Crystal, System, Functional, Remark, Result
hydroxylated α-quartz SiO2(10-10) with 7.6 vicinal Si–OH per nm², "band of the Si-O stretch of O bonded to Hf and Si (mixed with the bend of OH bonded to Hf and Si; one mode per cell) at the reacting site after the step O-H* + HfCl4 → O-HfCl3* + HCl, simulation cell of 1.3 nm²", rev-vdW-DF2, not checked against measurements; the product may have lower forms, IR intensity per cell with the field normal to the surface 140 km/mol
"H-saturated Si(100)-2×1 (two H per dimer, one on each Si)", "band of the rock of CH3 bonded to C (mixed with the rock of CH2 bonded to two C; twist of CH2 bonded to two C; one mode per cell) at the reacting site after the step Si-H* + Ru(EtCp)(dmpd) → Si-Ru(EtCp)* + Hdmpd (dmpd = 2,4-dimethylpentadienyl), simulation cell of 1.2 nm²", GGA-PBEsol, not checked against measurements; the product may have lower forms, IR intensity per cell with the field normal to the surface 0.1 km/mol
amorphous InGaZnO4 with 6.9 OH per nm², "band of the rock of CH3 bonded to C (mixed with the C-C stretch of CH3 bonded to C; the 3rd highest in wavenumber of 3 such; 2 modes per cell) at the reacting site after the step O-AlMe(OiPr)* + H2O → O-Al(OH)(OiPr)* + CH4 (earlier: AlMe2(OiPr) monomer binds at O-H and loses Me as CH4), 1.2 nm² cell", GGA-PBEsol, "not checked against measurements; one small patch, and a learned potential made the glass; the product may have lower forms", IR intensity per cell with the field normal to the surface 0.3 km/mol
β-Si3N4(0001) with 6.0 NH2 and 6.0 NH per nm², "band of the Mo-N stretch of N bonded to Mo and Si (mixed with the Si-N stretch of N bonded to Mo and Si; twist of NH2 bonded to two Si; one mode per cell) at the reacting site after the step N-MoF5* + NH3 → N-MoF4(NH2)* + HF (earlier: MoF6 binds at N-H and loses F as HF; one surface proton had also moved), 1.5 nm² cell", r2SCAN+rVV10, not checked against measurements; the product may have lower forms, IR intensity per cell with the field normal to the surface 170 km/mol
Ru(0001) with no preadsorbed species, "band of the umbrella of CH3 bonded to three Ru (2 modes per cell) at the reacting site before the step AlMe2* → AlMe* + Me* (earlier: AlMe3 monomer dissociates at its bond to Me), simulation cell of 1.0 nm²", r2SCAN+rVV10, "not checked against measurements; one Me had left the Al atom beforehand, which the equation doesn't show; other bonds also changed, which the equation doesn't show", IR intensity per cell with the field normal to the surface 22 km/mol
"hydroxylated α-Al2O3(0001), with 15.3 bridging OH per nm²", "band of the Si-O stretch of O bonded to two Al and Si (mixed with the bend of OH bonded to two Al; skeletal bend at Si bonded to three C and O; one mode per cell) at the reacting site before the step O-SiMe3* + AlMe3 → O-AlMe2* + SiMe4 (earlier: SiMe3(NMe2) binds at O-H and loses NMe2 as HNMe2), 1.4 nm² cell", GGA-PBEsol, "not checked against measurements; rough, from few k-points", IR intensity per cell summed over both in-plane directions 68 km/mol
AlN(10-10) fully covered with Al–NH2 and N–H groups (one adsorbate per top-layer Al or N), "band of the antisymmetric Al-N stretch of NH bonded to three Al (9 modes per cell), simulation cell of 0.9 nm²", rev-vdW-DF2, not checked against measurements, IR intensity per cell with the field normal to the surface 3.4 km/mol
"hydroxylated monoclinic HfO2(-111), with 2.3 terminal OH and 2.3 bridging OH per nm²", "band of the symmetric C-H stretch of CH3 bonded to C (one mode per cell) at the reacting site after the step O-H* + Ru(EtCp)(dmpd) → O-Ru(EtCp)* + Hdmpd (dmpd = 2,4-dimethylpentadienyl), 1.3 nm² cell", r2SCAN+rVV10, not checked against measurements; the product may have lower forms, IR intensity per cell with the field normal to the surface 0.0 km/mol
Ge(110) surface with all other sites capped by H, "band of the bend of GeH bonded to three Ge (4 modes per cell) beside the reacting site before the step BH3(g) → BH2* + H* (at two bonded surface atoms (bare Ge and bare Ge)), simulation cell of 1.4 nm²", rev-vdW-DF2, not checked against measurements, IR intensity per cell with the field normal to the surface 2.6 km/mol
Mo(110) with no preadsorbed species, "band of the twist of CH2 bonded to C and three Mo (mixed with the antisymmetric deformation of CH3 bonded to C; rock of CH3 bonded to C; one mode per cell) at the reacting site before the step Et* → CH2=CH2* + H* (earlier: Et is adsorbed alone), simulation cell of 1.1 nm²", GGA-PBEsol, not checked against measurements, IR intensity per cell with the field normal to the surface 0.0 km/mol